First-principles data

Task: estimate the rev-vdW-DF2 result for the reaction CH3CH2OH* → CH3CH2O* + H* on Rh(111) precovered with 1.9 (Cp) per nm² (1.57 nm² cell).
Answer: O-H distance in the transition state (breaking bond) 1.51 Å, magnitude of the transition state's imaginary frequency (rigid slab) 613 cm-1, net Bader charge on the adsorbate in the transition state -0.33 e and zero-point correction to the forward barrier -0.22 eV

Task: estimate the rev-vdW-DF2 result for the Langmuir–Hinshelwood step CH3OH* + I* → CH3O* + HI* on the (110) surface of Mo precovered with 5.3 I per nm² (in-plane cell area 1.12 nm²) (remark: the layer rearranges into a higher form than its reference, and a lower one may exist).
Answer: O-H distance in the transition state (breaking bond) 2.01 Å, H-I distance in the transition state (forming bond) 1.66 Å, magnitude of the transition state's imaginary frequency (rigid slab) 392 cm-1, net Bader charge on the adsorbate in the transition state -0.60 e and zero-point correction to the forward barrier -0.15 eV